{"compound": "Ba5Bi2O2", "space_group": "C2/m", "system": "(001) face, 15.5 Å film", "method": "DFT (r2SCAN)", "surface energy [J/m²]": 0.45}
{"compound": "Cs2NaAs", "space_group": "P63/mmc", "method": "DFT (r2SCAN)", "formation energy [eV per atom]": -0.47}
{"compound": "ordered TiPtGe0.25Si0.75", "space_group": "R3m", "system": "neutral Vac_{Si} center (site 3 of 3), 36-atom cell", "method": "r2SCANh", "remark": "doubtful: the moment doesn't fit the electron count, so bands are partly filled on this k-mesh", "calculated widest gap near the Fermi level [eV]": 0.287, "calculated gap between filled and empty levels [eV]": 0.000, "net spin moment of the cell [μB]": 1, "largest spin moment on one atom [μB]": 0.254}
{"compound": "Ru2CoNi3Al6", "space_group": "P3m1", "system": "neutral Al_{Ru} center (next to 8 Al, 3 Ni and 3 Ru), 48-atom cell", "method": "DFT (r2SCAN)", "mean outward shift of the defect site's first shell of neighbours [Å]": 0.023, "largest shift of a host atom [Å]": 0.186}
{"compound": "CsKRhF6", "space_group": "P3m1", "method": "SevenNet-0 (machine-learned potential)", "remark": "doubtful: it relaxed to a cell whose proportions differ from the given one's by over 8%", "shear modulus (Hill average) [GPa]": 5.01, "Young's modulus (Hill average) [GPa]": 13.35, "highest zone-centre vibration of the computed cell [cm⁻¹]": 539.4, "energy of mixing from Cs2RhF6 and K2RhF6 in the P-3m1 structure [meV/atom]": 6.916, "Poisson's ratio (Hill average)": 0.332, "longitudinal speed of sound in a polycrystal [km/s]": 2.293}
{"compound": "VNi2Ga", "space_group": "Fm-3m", "method": "DFT (r2SCAN)", "remark": "doubtful: two programs disagree under PBEsol", "reflectance at 589 nm [%]": 54.37, "refractive index at 589 nm": 5.041, "extinction coefficient at 589 nm": 2.774, "extinction coefficient at 193 nm": 1.846}
{"compound": "Cu2O3", "space_group": "Fdd2", "system": "Zn_{Cu} center, 1 in 12", "method": "DFT (PBEsol)", "substitution energy [eV]": -0.79}
{"compound": "HfAu5", "space_group": "Cmmm", "system": "(010) face, 18.1 Å film", "method": "vdW-DF-C09", "work function [eV]": 4.65}
{"compound": "IrPt", "space_group": "P4/nmm", "system": "(100) face, 9.6 Å film", "method": "DFT (r2SCAN)", "surface energy [J/m²]": 2.62}
{"compound": "ScPdGa", "space_group": "Pnma", "method": "SOGGA", "density of states within about 0.4 eV of the Fermi level [states/eV per atom]": 0.546}
{"compound": "AuGaS2", "space_group": "R-3m", "method": "DFT (PBEsol)", "formation energy [eV per atom]": -0.42}
{"compound": "NiCu3", "space_group": "P4/mmm", "system": "(110) face, 5.3 Å film", "method": "DFT (PBEsol)", "surface energy [J/m²]": 2.10}
{"compound": "CaCo2SiGe", "space_group": "I4mm", "system": "In_{Ge} center, 20% In", "method": "DFT (PBEsol)", "density of states within about 0.4 eV of the Fermi level [states/eV per atom]": 0.528}
{"compound": "Cu2InAlS3Se", "space_group": "P1", "method": "DFT (r2SCAN)", "volume [Å³ per atom]": 20.5}
{"compound": "ordered Mg0.2Zn0.8S0.6Te0.4", "space_group": "Cm", "system": "neutral Cu_{i} center, 30-atom cell", "method": "PBE0", "calculated widest gap near the Fermi level [eV]": 1.030, "calculated gap between filled and empty levels [eV]": 0.000}
{"compound": "PdSe2", "space_group": "Pa-3", "system": "Zr_{Pd} center, 1 in 8", "method": "hybrid DFT (HSE06)", "density of states within about 0.4 eV of the Fermi level [states/eV per atom]": 0.475}